[PBEsol on HSE06 geometries] wurtzite GaN [P63mc], Sr on Ga's site, charge +1, spin 1, about Cs symmetry, nucleus: Ga with 4 N at 1.92 to 1.96 Å, 1.96 Å from the atom with the most spin, mean of 2 alike (remark: the isotropic part lacks core polarization): Fermi contact term for ⁶⁹Ga = -28.4 MHz, dipolar hyperfine coupling T(⁶⁹Ga) (A∥ = A_iso + 2T) = 1.17 MHz